Simulation summary

PET-MAD-S 1.6 (machine-learned potential) run on CGaTa2 in R3m finished: single-crystal elastic constant C44 = 116.2 GPa, ν (Hill average) = 0.258, polycrystalline longitudinal sound velocity = 4.806 km/s, polycrystalline transverse sound velocity = 2.746 km/s, Debye temperature from elastic wave velocities = 376.1 K
DFT-PBEsol run on Zn6InSn in P-6m2 (remark: doubtful: the cell is unstable against strain in DFT) finished: single-crystal elastic constant C11 = 43.71 GPa, single-crystal elastic constant C12 = 87.84 GPa, single-crystal elastic constant C13 = 69.10 GPa, single-crystal elastic constant C33 = 51.51 GPa, single-crystal elastic constant C44 = -8.82 GPa
PET-OMAD-S (machine-learned potential) run on ZnTe in P6422, +4.5% shear strain between [0001] and [1-100] finished: lowest zone-center optical phonon frequency (negative if imaginary) = 46.12 cm^-1
HISS run on CdCu2HfS2Se2 in Fmm2 finished: cell volume per atom = 23 Å^3/atom